Calculated properties

crystal & symmetry & method & remark & ΔE_f [eV per atom] \\
\hline
Au-Cu-Sn compound AuCu2Sn & Amm2, orthorhombic & SCAN & doubtful: it includes the strain energy of another functional's geometry & 0.01 \\
Mg-Y-Ir-Au compound Mg3Y3Ir2Au & P-62m, hexagonal & DFT (PBEsol) & - & -0.66 \\
Hf6VAs2 & P-62m & DFT (r2SCAN) & - & -0.56 \\
Nb7Ir6 & R-3m & DFT (r2SCAN) & - & -0.54 \\
samarium platinum silicide (SmPtSi) & I41md, tetragonal & DFT (r2SCAN) & - & -1.16 \\
PtNi6Zn2 & C2/m & hybrid DFT (HSE06) & doubtful: it includes the strain energy of another functional's geometry & -0.19 \\
nickel silicide (Ni3Si4) & R-3m, rhombohedral & r2SCAN+rVV10 & doubtful: it includes the strain energy of another functional's geometry & -0.38 \\
iron boride (Fe5B2) & Cmmm, orthorhombic & DFT (PBEsol) & - & -0.24 \\